Relaxed structures from a DFT study of Ta substituting for Al at the Σ9 (221)[1-10] symmetric tilt grain boundary in CsCl-type NiAl

They can include metastable forms and reference structures, such as a clean host or a free molecule. Learned potentials proposed many of the starting structures, and made any amorphous part.

A bicrystal and its third vector (Al83Ni84Ta), relaxed in r2SCAN:
168
Lattice="6.075 6.0749 -0.0076 -6.075 6.0749 -0.0075 -0.0001 -0.0345 27.7253" pbc="T T T"
Al -4.053 4.295 0.319
Al -0.002 4.293 0.318
Al 4.05 4.295 0.312
Ni -0.002 2.11 1.297
Ni -4.05 6.524 1.335
Ni -0.002 6.522 1.341
Ni 4.047 6.524 1.343
Ni -2.027 8.187 1.276
Ni 2.024 8.187 1.284
Al -2.027 5.597 2.293
Al 2.023 5.597 2.286
Al -0.002 11.676 2.289
Al -2.028 2.748 2.749
Al 2.025 2.748 2.741
Ni -4.054 4.217 2.748
Ni -0.002 4.213 2.747
Ni 4.05 4.217 2.74
Al -0.002 8.823 2.738
Ni -0.002 1.608 3.68
Ni -2.025 7.679 3.653
Ni 2.021 7.679 3.661
Al -4.051 6.277 4
Al -0.002 6.273 4.006
Al 4.047 6.277 4.008
Ni -2.028 4.824 4.542
Ni 2.024 4.824 4.534
Ni -0.002 10.905 4.544
Al -0.002 3.541 5.049
Al -2.026 9.612 5.03
Al 2.022 9.612 5.038
Ni -2.023 2.184 5.448
Ni 2.02 2.184 5.441
Ni -0.002 8.253 5.431
Al -2.029 6.893 5.943
Al -0.002 0.822 5.969
Al 2.025 6.893 5.951
Ni -4.055 5.557 6.423
Ni -0.002 5.557 6.426
Ni 4.051 5.557 6.415
Al -2.027 4.204 6.924
Al 2.023 4.204 6.916
Al -0.002 10.266 6.925
Ni -0.002 2.864 7.416
Ni -2.039 8.916 7.377
Ni 2.035 8.916 7.385
Al -4.056 7.589 7.837
Al -0.002 7.594 7.835
Al 4.052 7.589 7.844
Ni -0.002 0.15 8.366
Ni -2.035 6.23 8.351
Ni 2.031 6.231 8.359
Al -4.056 4.869 8.806
Al -0.002 4.903 8.819
Al 4.052 4.869 8.798
Ni -2.011 3.575 9.313
Ni 2.007 3.575 9.306
Ni -0.002 9.615 9.36
Al -0.002 2.145 9.784
Al -2.037 8.226 9.767
Al 2.033 8.226 9.775
Ni -4.048 6.873 10.151
Ni 4.044 6.873 10.158
Ni -0.002 6.958 10.171
Al -0.002 11.687 10.835
Al -1.998 5.614 10.873
Al 1.994 5.614 10.866
Ni -4.002 4.113 11.122
Ni -0.002 4.126 11.133
Ni 3.998 4.112 11.115
Al 1.987 2.809 11.645
Al -1.991 2.809 11.652
Ta -0.002 8.987 11.849
Ni -0.002 1.667 12.313
Ni -2.104 7.744 12.301
Ni 2.1 7.744 12.309
Ni -4.063 6.122 12.458
Ni 4.059 6.122 12.466
Ni -0.002 6.241 12.465
Al -0.002 3.765 13.598
Al -2.019 5.692 13.625
Al 2.015 5.692 13.617
Al -2.092 9.822 13.634
Al 2.088 9.822 13.642
Al -0.002 11.717 13.587
Al -4.103 7.796 14.162
Al 4.098 7.796 14.169
Al -0.002 7.751 14.276
Ni 2.015 3.91 15.146
Ni -0.002 9.957 15.094
Ni -2.019 3.91 15.154
Ni -4.047 5.58 15.224
Ni 4.043 5.58 15.216
Ni -0.002 5.548 15.251
Al -0.002 0.428 16.138
Al -2.027 6.504 16.15
Al 2.023 6.504 16.158
Al -0.002 3.266 16.626
Ni -4.053 7.883 16.594
Ni -0.002 7.879 16.642
Ni 4.048 7.883 16.601
Al -2.029 9.349 16.604
Al 2.024 9.349 16.612
Ni -2.023 4.422 17.531
Ni 2.019 4.422 17.524
Ni -0.002 10.495 17.488
Al -4.052 5.829 17.878
Al -0.002 5.822 17.898
Al 4.048 5.829 17.87
Ni -0.002 1.201 18.4
Ni -2.024 7.283 18.398
Ni 2.02 7.283 18.406
Al -2.026 2.491 18.91
Al 2.022 2.491 18.902
Al -0.002 8.579 18.918
Ni -0.002 3.842 19.323
Ni -2.03 9.927 19.29
Ni 2.026 9.927 19.297
Al -2.025 5.21 19.829
Al 2.021 5.21 19.821
Al -0.002 11.281 19.807
Ni -4.051 6.544 20.262
Ni -0.002 6.549 20.286
Ni 4.047 6.544 20.27
Al -0.002 1.821 20.786
Al -2.027 7.905 20.774
Al 2.023 7.905 20.781
Ni -2.025 3.181 21.274
Ni 2.021 3.181 21.266
Ni -0.002 9.262 21.275
Al -4.05 4.52 21.712
Al -0.002 4.519 21.718
Al 4.046 4.52 21.704
Ni -2.026 5.877 22.238
Ni 2.022 5.877 22.231
Ni -0.002 11.947 22.226
Al -4.052 7.223 22.647
Al -0.002 7.226 22.662
Al 4.048 7.223 22.655
Ni -0.002 2.463 23.177
Ni -2.029 8.543 23.162
Ni 2.025 8.543 23.169
Al 2.022 3.884 23.643
Al -0.002 9.961 23.647
Al -2.026 3.884 23.651
Ni -4.05 5.237 24.032
Ni -0.002 5.236 24.035
Ni 4.046 5.237 24.024
Al -2.026 6.504 24.738
Al 2.022 6.504 24.745
Al -0.002 0.427 24.752
Ni -4.051 7.97 24.952
Ni -0.002 7.974 24.963
Ni 4.047 7.97 24.959
Al -0.002 3.202 25.518
Al -2.027 9.281 25.503
Al 2.024 9.281 25.511
Ni -2.026 4.299 26.173
Ni 2.022 4.299 26.165
Ni -0.002 10.374 26.168
Ni -4.052 5.902 26.344
Ni -0.002 5.903 26.344
Ni 4.048 5.902 26.336
Al 2.024 2.202 27.446
Al -0.002 8.277 27.447
Al -0.002 0.262 27.497
Al -2.027 2.202 27.454
Al -2.027 6.337 27.48
Al 2.023 6.337 27.488
